Simulation summary

La3BiO6 in R-3, electrons as charge carriers; HSE06+SOC (remark: The electrons are so heavy that they may hop rather than move in bands, which the calculation assumes); thermoelectric power at 900 K and a carrier density of 1e+18 cm⁻³ -759 μV K⁻¹; thermoelectric power at 900 K and a carrier density of 1e+19 cm⁻³ -560 μV K⁻¹; thermoelectric power at 900 K and a carrier density of 1e+20 cm⁻³ -361 μV K⁻¹; thermoelectric power at 900 K and a carrier density of 1e+21 cm⁻³ -151 μV K⁻¹